Within VASP (PBE), WC on 2.6 nm HfO2 and 0.5 nm SiO2, cap plane with 1 Y, oxygen plane with 2 C is found to have a VGS(th) of 0.491 V, a decimal logarithm of the gate-oxide leakage current density of -7.49 A/cm², a channel charge density of 3.04 10¹²/cm² and an effective work function of the gate electrode (Φm,eff) of 4.70 eV.
Within PBE, Be2CuNi(111) surface (Fm-3m, #225) (spin-unpolarized) is found to have a surface energy per unit area of 2.1 J/m².
Within VASP (PBE), Nb solute in Cu under −0.8 GPa at T = 560 °C (remark: positive pressure is hydrostatic tension) is found to have an E_bind(sol–vac) of 0.125 eV, a relaxation volume V_rel of the solute atom of 9.27 Å³, a jump attempt frequency of 5.13 THz and a log10 of the solute diffusion coefficient in cm²/s of -12.47.
TiIn4Ge3O14 (P21/m, #11) was studied in r²SCAN, where its magnetic moment equals 0.0 μ_B/atom.
SiO2: α-quartz with 3 C added, structure efc17c was studied in our DFT code (PBEsol), where its ΔE vs. initial structure equals 0.52 eV.
Sc2S3(0001) surface (R-3c, #167) was studied in r²SCAN, where its ionization energy calculated with the slab's functional equals 7.63 eV and its EA (slab functional) equals 5.72 eV.
Within r²SCAN, CsCl-type RuSi(211) surface (Pm-3m, #221) is found to have a work function Φ of 4.8 eV.
Within r2SCAN+rVV10, Th2Si3Te (Ama2, #40) is found to have a ΔHf of -0.8 eV per atom.